{"compound": "tungsten", "space_group": "Im3̄m", "system": "kink in a step parallel to the [11̄1] direction on the (110) facet, using the kinked (17 14 5̄) surface without reconstruction, kink separation 11.8 Å, terraces of width 9.2 Å", "method": "DFT (PBEsol)", "remark": "not checked against measurements; depends on the convention for the step's length, here its perpendicular projection", "E_kink for one of the two kink types [meV]": 313}
{"compound": "aluminum", "space_group": "Fm3̄m", "system": "kink in a close-packed, triangular-microfaceted step of type B bounding the (111) terrace, using the kinked (17 19 9) surface without reconstruction, kink separation 12.8 Å, terraces of width 8.2 Å", "method": "r2SCAN+rVV10 on rescaled PBEsol geometries", "remark": "this method missed its lab check; not converged with the slab's thickness or the k-mesh", "energy cost of forming a single kink [meV]": 75, "estimated mean separation of thermally excited kinks (25 °C, independent-kink approximation) [nm]": 3.0, "estimated mean separation of thermally excited kinks (200 °C, independent-kink approximation) [nm]": 1.2, "estimated mean separation of thermally excited kinks (400 °C, independent-kink approximation) [nm]": 0.80}